Calculated properties

[LAK on r2SCAN geometries] amorphous InGaZnO4 (cooled at 3 K/ps), O atom (bonded to 3 In and 1 Zn at 1.97 to 2.29 Å), defect-free, quenched sample 4 (remark: such values missed their lab check; a learned potential made the glass): ¹⁷O QCC (C_Q) = -1.56 MHz